{"compound": "C6H6O4", "space_group": "P2_1/m, monoclinic", "method": "r2SCAN+rVV10 shifted to the HSE06 gap", "n_b(589 nm)": 1.53, "refractive index at 589 nm at 38° to the c axis": 1.66, "index of refraction at 589 nm along a principal axis tilted 40° from a": 1.79}
{"compound": "CsRbOsF6", "space_group": "P312", "method": "r2SCAN", "energy above the convex hull [meV atom⁻¹]": 67, "cohesive energy (E_coh) [eV/atom]": 4.11, "ρ_calc [g/cm^3]": 4.14, "ΔH_f (incl. SOC) [eV/atom]": -2.478}
{"compound": "NaLi2SbCl8", "space_group": "P-1", "method": "HSE06", "calculated bandgap energy [eV]": 2.4}
{"compound": "Bi4Au4Sr3", "space_group": "Immm, orthorhombic", "method": "r2SCAN+rVV10", "density of states at the Fermi energy including spin-orbit interaction [per eV per atom]": 0.27}
{"compound": "IrYLaGe2", "space_group": "C2/m, monoclinic", "method": "r2SCAN", "σ_abs/V for a small spherical nanoparticle in water at λ = 400–700 nm [μm²/μm³]": 16, "σ_abs/V for a small spherical nanoparticle in water at λ = 700–1350 nm [μm²/μm³]": 7.0}
{"compound": "Cu2MgY2", "space_group": "Immm, orthorhombic", "method": "r2SCAN", "imaginary part of the dielectric constant due to interband transitions at 3 eV": 5.0, "imaginary part of the dielectric constant due to interband transitions at 5 eV": 4.2}
{"compound": "C6H20CuNiO16", "space_group": "P-1, triclinic", "method": "r2SCAN+U+rVV10", "⟨μ_spin(Cu)⟩ including induced moments [μB]": 1, "⟨μ_spin(Ni)⟩ including induced moments [μB]": 2}
{"compound": "beta-AuTi3", "method": "r2SCAN", "formation enthalpy [eV/atom]": -0.4}
{"compound": "Fe3Sr5F19", "space_group": "Cc, monoclinic", "method": "r2SCAN+U shifted to the HSE06 gap", "static refractive index n(0)": 1.52, "optical permittivity ε_opt": 2.31, "RI at 589 nm": 1.53, "static electronic birefringence": 0.021, "refractive-index anisotropy at 589 nm": 0.022, "V_d": 59}
{"compound": "C5H7NO5S", "space_group": "P2_1/c, monoclinic", "method": "r2SCAN+rVV10", "magnitude of e²qQ/h at the S site [MHz]": 8.06, "highest S NQR frequency [MHz]": 4.16}
{"compound": "Cs2Mg3Br8", "space_group": "C2/m", "method": "r2SCAN+rVV10", "energy separation between the two highest valence bands [eV]": 0.00}
{"compound": "NpYK2Se4", "space_group": "P2/m, monoclinic", "method": "r2SCAN+rVV10", "formation enthalpy [eV/atom]": -1.9}